Computed values

At the r2SCAN+U level, lithium zinc orthosilicate (Li2ZnSiO4) (I-42m, no. 121) (spin-paired calculation) shows a density of 3.56 g/cm³.